Calculated properties

Formula, Case, Functional, Remark, Result
an O dangling bond (backed by one Si) near the interface of SiO2 on Si(110) (model 2), "3.6 Å into the amorphous SiO2 from interface 2, Fermi level at the VBM of Si, against H2 molecules", HISS, one site in one model; not checked against measurements, "defect formation energy from the H-passivated site, charge state -1 3.23 eV"
a Si dangling bond (backed by two C and one N) near the interface of nitrided SiO2 on 4H-SiC(11-20), "0.7 Å into the 4H-SiC from interface 2, Fermi level at the VBM of 4H-SiC, against H2 molecules", HSE06, one site in one model; not checked against measurements, "defect formation energy from the H-passivated site, charge state +1 0.24 eV; defect formation energy from the H-passivated site, charge state 0 1.64 eV; defect formation energy from the H-passivated site, charge state -1 4.41 eV"
Si_2O≡Si dangling bond near the interface in Si(001)/SiO2/HfO2, "0.5 Å into the Si from interface 4, the lower (001) face of Si against SiO2, Fermi level at the VBM of Si, against H2 molecules", HSE06, one site in one model; not checked against measurements, "defect formation energy from the H-passivated site, charge state +1 1.13 eV; defect formation energy from the H-passivated site, charge state 0 1.37 eV; defect formation energy from the H-passivated site, charge state -1 2.47 eV"
Si dangling bond (backed by two N and one O) near the interface of SiO2 on Si3N4, "0.7 Å into the amorphous Si3N4 from interface 2, Fermi level at the VBM of amorphous Si3N4, against H2 molecules", HISS, one site in one model; its depth differs with its charge; not checked against measurements, "defect formation energy from the H-passivated site, charge state +1 -0.55 eV"